Crystal  Symmetry  System  Functional  Remark  Result
rhodochrosite (MnCO3)  R-3c  no spin  rSCAN  -  theoretical band gap 0.0 eV
Cu2ScGaO4  Imm2  -  SevenNet-0 (machine-learned potential)  -  incompressibility 137 GPa
In3AsSb2  Imm2  at 1 GPa  PBEsol  -  unit-cell edge length a 4.484 angstrom; length of lattice vector b 13.45 angstrom; c lattice constant 6.320 angstrom; mass density 5.777 g/cc; mean nearest-neighbour (NN) spacing 2.685 angstrom; minimum first-shell distance around As 2.623 angstrom
Al2SnO5  P-1  -  SevenNet-l3i5 (machine-learned potential)  -  E_form -2.4 eV/atom
CsPbBr3  Amm2  +2.4% uniaxial strain along [010]  PBEsol  doubtful: the result may have an error that comes from the set-up or the analysis  average electron effective mass 0.26 m_e
CsSrBr3  Pnma  +1% biaxial strain in the (001) plane  PBE  doubtful  hole effective mass mh* harmonically averaged over directions 4.445 m_e
WRu3N4  P-3m1  on the lattice of WMo3N4  LDA  -  density of states N(E) averaged over approximately EF ± 0.2 eV 0.906 states/eV per atom
ordered Ga0.875Al0.125N  Cm  -0.5% uniaxial strain along [010]  PBE  -  longest center-to-vertex distance in the N coordination polyhedron 1.980 angstrom; average lateral strain 0.115 %
InBSF4  F-43m  on the lattice of InBSeF4  PBE  -  mean nearest-neighbour (NN) spacing 1.886 angstrom; average distance from the S site to its 20 nearest neighbors 3.108 angstrom
In3Ga3S2Se4  Cm  -1% uniaxial strain along [100]  LDA  -  cell volume per atom 25 Å³ per atom
ordered In0.5Sc0.5N  P3m1  -  PBE  -  theoretical band gap 1.4 eV
wurtzite AlN  P63mc  -1% uniaxial strain along [0001]  GLLB-SC  -  hole effective mass mh* harmonically averaged over directions 0.724 m_e